First-principles data

Cl replacing O complexed with an O-site vacancy in corundum (Al$_2$O$_3$) (charge 0, spin 1/2, about C1 symmetry, nucleus: Al with 5 O at 1.82 to 2.06 Å, 2.56 Å from the atom with the most spin) was studied in r²SCAN on HSE06 geometries, where its quadrupole coupling eQVzz/h of ²⁷Al equals -9.76 MHz and its net spin on the atom (in its Voronoi cell) equals 0.214 electrons.